{"compound": "InMo₄Se₈ (indium molybdenum selenide)", "space_group": "F4̄3m, no. 216", "method": "r2SCAN", "In-site V_zz [×10²¹ V/m²]": 1.41, "In quadrupolar asymmetry parameter η_Q": 0.41, "unsigned quadrupole coupling constant (QCC) of In [MHz]": 26.3, "highest In NQR frequency [MHz]": 4.32, "Mo-site V_zz [×10²¹ V/m²]": -2.47, "Mo quadrupolar asymmetry parameter η_Q": 0.58}
{"compound": "Dy3S2Cl5", "space_group": "Pnma", "method": "r2SCAN", "minimum Dy–Cl interatomic distance [Å]": 2.70, "minimum Dy–S interatomic distance [Å]": 2.71}
{"compound": "UPtGe (uranium platinum germanide)", "space_group": "Pnma, no. 62", "method": "r2SCAN", "mean Bader charge on uranium atoms [e]": 1.62, "mean Bader charge on platinum atoms [e]": -1.34, "mean Bader charge on germanium atoms [e]": -0.28}
{"compound": "LaRh₆Ge₃As", "space_group": "P6̄m2, no. 187", "method": "r2SCAN", "interband ε_2 at 0.5 eV": 36, "interband ε_2 at 0.75 eV": 36, "interband ε_2 at 1 eV": 27, "interband ε_2 at 1.25 eV": 19, "interband ε_2 at 1.5 eV": 26, "interband ε_2 at 2 eV": 22}
{"compound": "PdPtAg₄ intermetallic", "space_group": "Pmmm, no. 47", "method": "r2SCAN", "Ag–Ag nearest-neighbor distance [Å]": 2.81, "Pd–Pd nearest-neighbor distance [Å]": 2.83, "Pt–Pt nearest-neighbor distance [Å]": 2.83}
{"compound": "PdAg₅Au₂ intermetallic", "space_group": "Cm, no. 8", "method": "r2SCAN", "Pd-site V_zz [×10²¹ V/m²]": 1.04, "Pd quadrupolar asymmetry parameter η_Q": 0.92, "unsigned quadrupole coupling constant (QCC) of Pd [MHz]": 16.6, "highest Pd NQR frequency [MHz]": 4.45}
{"compound": "ZnIrSbO₆", "space_group": "P4₂nm, no. 102", "method": "r2SCAN", "maximum spin moment within an atomic sphere [μ_B]": 0.79, "energy of the lowest competing magnetic order relative to the lowest altermagnetic order [meV per magnetic atom]": -17}
{"compound": "Hf₄CoNi₃ intermetallic", "space_group": "Pmm2, no. 25", "method": "r2SCAN", "Co-site V_zz [×10²¹ V/m²]": 5.83, "Co quadrupolar asymmetry parameter η_Q": 0.34, "unsigned quadrupole coupling constant (QCC) of Co [MHz]": 59.2, "highest Co NQR frequency [MHz]": 12.5}
{"compound": "Li₂PdBr₅ (lithium palladium bromide)", "space_group": "Cmcm, no. 63", "method": "r2SCAN+rVV10", "Li-site V_zz [×10²¹ V/m²]": -0.08, "Li quadrupolar asymmetry parameter η_Q": 0.91, "unsigned quadrupole coupling constant (QCC) of Li [MHz]": 0.077, "highest Li NQR frequency [MHz]": 0.044}
{"compound": "Y₂Ni₂Al intermetallic", "space_group": "Immm, no. 71", "method": "r2SCAN", "Y 4d projected DOS at the Fermi level (states/eV per Y atom)": 0.53, "Ni 3d projected DOS at the Fermi level (states/eV per Ni atom)": 0.45, "Al 3p projected DOS at the Fermi level (states/eV per Al atom)": 0.63}
{"compound": "Bi₄Ta₃O₁₄ (bismuth tantalum oxide)", "space_group": "C2/c, no. 15", "method": "HSE06", "calculated energy band gap [eV]": 0.0}
{"compound": "Li₂VCl₄ (lithium vanadium chloride)", "space_group": "Cmmm, no. 65", "method": "HSE06", "maximum magnitude of the atomic-sphere moment μ(V) [μ_B]": 2.49}
{"compound": "InTaF₆ (indium tantalum fluoride)", "space_group": "Fm3̄m, no. 225", "method": "r2SCAN with spin–orbit coupling", "valence-band spin splitting [meV]": 0.00, "valence-band spin-splitting strength α_v [eV Å]": 0.00, "spin-orbit split-off energy of the conduction band [eV]": 0.47, "spin-splitting energy ΔE (CB) [meV]": 0.00, "conduction-band spin-splitting coefficient α [eV Å]": 0.00}
{"compound": "C₁₂H₈CuN₈NiO₄", "space_group": "C2/c, no. 15", "method": "r2SCAN+rVV10", "avg. Bader vol. (Cu) [Å^3]": 10.1, "avg. Bader vol. (Ni) [Å^3]": 8.9, "avg. Bader vol. (C) [Å^3]": 9.5, "avg. Bader vol. (O) [Å^3]": 14.1, "avg. Bader vol. (N) [Å^3]": 13.7, "avg. Bader vol. (H) [Å^3]": 5.8}
{"compound": "La5PtIn2", "space_group": "Pbam", "method": "r2SCAN", "C_abs/V of a small sphere in water (400–700 nm) [μm²/μm³]": 25, "C_abs/V of a small sphere in water (700–1350 nm) [μm²/μm³]": 5.8}
{"compound": "delta-Er2S3", "space_group": "P21/m", "method": "r2SCAN", "elastic stiffness constant C11 [GPa]": 143, "elastic stiffness constant C12 [GPa]": 44.5, "elastic stiffness constant C13 [GPa]": 59.2, "elastic stiffness constant C22 [GPa]": 128, "elastic stiffness constant C23 [GPa]": 45.6, "elastic stiffness constant C33 [GPa]": 113}
{"compound": "SnAs₄Te₇", "space_group": "P3̄m1, no. 164", "method": "GW (G0W0 from HSE06)", "calculated min. direct gap [eV]": 0.54, "quasiparticle renormalization factor Z at the VBM": 0.77, "Z(CBM)": 0.77}
{"compound": "Nb4Mo3Ir", "space_group": "Pmmm", "method": "r2SCAN", "spectral position of the reflectivity minimum [nm]": 420, "R at the reflectance dip [%]": 54}
{"compound": "Y₃Pd₂Ga₄ intermetallic", "space_group": "C2/m, no. 12", "method": "r2SCAN", "bandwidth of hyperbolic dispersion [eV]": 0.00, "mean ε2 over 800–2500 nm (interband only, no Drude term)": 38}
{"compound": "Rh₂Ga₂Ge (rhodium gallium germanide)", "space_group": "P3̄m1, no. 164", "method": "r2SCAN", "spectral position of the reflectivity minimum [nm]": 420, "R at the reflectance dip [%]": 43}
{"compound": "LaYIn₃ intermetallic", "space_group": "Cmcm, no. 63", "method": "r2SCAN", "La 5d projected DOS at the Fermi level (states/eV per La atom)": 0.76, "La 4f projected DOS at the Fermi level (states/eV per La atom)": 0.086, "Y 4d projected DOS at the Fermi level (states/eV per Y atom)": 0.98, "In 5s projected DOS at the Fermi level (states/eV per In atom)": 0.027, "In 5p projected DOS at the Fermi level (states/eV per In atom)": 0.25}
{"compound": "NaSrPaO4", "space_group": "Imma", "method": "r2SCAN shifted to the HSE06 gap", "photon energy at which the direct absorption coefficient reaches 1 μm⁻¹ [eV]": 5.68, "calculated excess of the optical onset over the energy gap [eV]": 0.50, "photon energy at which the direct absorption coefficient reaches 10 μm⁻¹ [eV]": 6.04, "linear absorption coefficient (direct transitions, 589 nm) [per μm]": 0.00, "ideal solar cell efficiency η (thickness L = 0.5 μm, direct absorption) [%]": 0.0}
{"compound": "MoO₃ (molybdenum oxide)", "space_group": "Cmcm, no. 63", "method": "r2SCAN+rVV10", "hole mass along the a-axis [m0]": 1.1, "c-axis hole mass m_h,c [m0]": 1.1}
{"compound": "CoMnIO6", "space_group": "P-31c", "method": "r2SCAN+U", "magnitude of the Mn spin magnetic moment with spin-orbit coupling [μ_B]": 4.29}
{"compound": "Li₄Sc₃US₈ (lithium scandium uranium sulfide)", "space_group": "R3̄m, no. 166", "method": "r2SCAN", "atomic volume [Å³/atom]": 19}
{"compound": "Cs2U(PO4)2", "space_group": "P-3m1", "method": "r2SCAN+U", "300 K effective density of valence-band states N_V [cm⁻³]": 2.9e+20, "E(VB) − E(VB−1) in the spin channel of the valence-band maximum [eV]": 0.23, "energy distance to the opposite-spin VBM [eV]": 2.01}
{"compound": "BaSiF₆", "space_group": "R3̄m, no. 166", "method": "r2SCAN shifted to the HSE06 gap", "long-wavelength limit of the optical refractive index n_∞": 1.45, "electronic dielectric constant": 2.11, "real part of the complex refractive index at 589 nm": 1.46, "static electronic birefringence": 0.008, "birefringence value (Δn) at λ = 589 nm": 0.008, "Abbe's number": 120}
{"compound": "RhBiSb (rhodium bismuth antimonide)", "space_group": "P2₁/c, no. 14", "method": "r2SCAN", "plasma frequency ω_p [eV]": 1.34, "root mean square (RMS) electron velocity on the Fermi surface [×10⁵ m/s]": 3.49, "resistivity–mean free path product (ρλ) [×10⁻¹⁶ Ω m²]": 103, "minimum plasma energy ħω_p [eV]": 1.13, "highest plasma frequency ω_p in any direction [eV]": 1.47, "best-axis ρλ [×10⁻¹⁶ Ω m²]": 92.4}
{"compound": "MnCr₂TaO₈ (manganese chromium tantalum oxide)", "space_group": "Cmmm, no. 65", "method": "r2SCAN+U", "magnitude of the Mn spin magnetic moment with spin-orbit coupling [μ_B]": 2.55, "magnitude of the Cr spin magnetic moment with spin-orbit coupling [μ_B]": 2.10}
{"compound": "Li₃SrOsN₃ (lithium strontium osmium nitride)", "space_group": "R3̄, no. 148", "method": "r2SCAN", "enthalpy of formation [eV per atom]": -0.5}
{"compound": "9R Na", "method": "r2SCAN", "incompressibility [GPa]": 8, "measured": "Na (phase not stated): bulk modulus 6.6 GPa (293 K, cubic, from single-crystal elastic constants)"}
{"compound": "Sr₂Ir₂Si₂B", "space_group": "C2/m, no. 12", "method": "r2SCAN", "ε_1 at 633 nm": 5.2, "absorptive part ε_2 of the complex permittivity for 633 nm light": 10}